First-principles data

ωB97M-V//r2SCAN+rVV10 run on amorphous SiO2 with a surface OH concentration of 4.1 × 10¹⁴ cm⁻², etch step (*O)2SiF2 + HCl(g) → (*O)SiClF2 + *OH (HCl breaking the Si-O back bond; once the site has reacted with 1 HF), initial Si site coordination: 2 F at 1.57/1.57 Å + 2 O at 1.61/1.61 Å, A_cell = 1.45 nm² (remark: not checked against measurements; one patch of a glass that a learned potential made; one site of one small amorphous model; the surface is metastable, as it has a lower form) finished: E_ads before reaction (negative = bound) = -0.42 eV, E(product) − E(separated reactants) = 0.02 eV, ΔE (separated reactants → product, best site) = -0.05 eV
HSE06-D3(BJ)//r2SCAN+rVV10 run on Si(100) 2×1 with both atoms of every dimer bearing one Br, etch step (*Si)2(*SiBr)SiBr + Br2(g) → (*Si)2SiBr2 + *SiBr2 (Br2 breaking the Si-Si dimer bond), 1.18 nm² supercell (remark: not checked against measurements) finished: E_ads before reaction (negative = bound) = -0.28 eV